First-principles data

| Crystal | Space group | System | Functional | Theoretical lowest direct bandgap [eV] |
|---|---|---|---|---|
| Sn$_2$SiS$_2$Se$_4$ | P3m1 | 2 GPa | HSE06+D3 | 1.447 |